Calculated properties

* chromium cobalt silicide CrCoSi in Pnma, double counting: fixed, bands: r2scan, kelvin: 600: r2SCAN+DMFT at 600 K with a fixed double counting, paramagnetic band gap of the paramagnetic state from DMFT 0.0 eV
* MnTa7Nb8S8 in P4mm, double counting: fixed, bands: pbesol, kelvin: 600: PBEsol+DMFT at 600 K with a fixed double counting, paramagnetic band gap of the paramagnetic state from DMFT 0.0 eV, largest dynamically screened local magnetic moment along a single axis in the paramagnetic phase (DMFT) 1.97 μB, largest instantaneous local magnetic moment along one axis from DMFT 2.68 μB
* ZrTiVMnGe2 in Pmc21, double counting: fixed, bands: pbesol, kelvin: 600: PBEsol+DMFT at 600 K with a fixed double counting, paramagnetic band gap of the paramagnetic state from DMFT 0.0 eV, DMFT mass enhancement 2.49, Sommerfeld coefficient γ per formula unit from DMFT 32.3 mJ/(mol K²), DMFT local moment m_loc on long timescales 1.65 μB, instantaneous on-site magnetic moment m_inst (DMFT) 2.57 μB
* Sr2CoRh in R3m, double counting: fixed, bands: pbesol, kelvin: 300: PBEsol+DMFT at 300 K with a fixed double counting, paramagnetic band gap of the paramagnetic state from DMFT 0.0 eV, DMFT mass enhancement 3.46, Sommerfeld coefficient γ per formula unit from DMFT 57.7 mJ/(mol K²), largest dynamically screened local magnetic moment along a single axis in the paramagnetic phase (DMFT) 1.08 μB, largest instantaneous local magnetic moment along one axis from DMFT 1.68 μB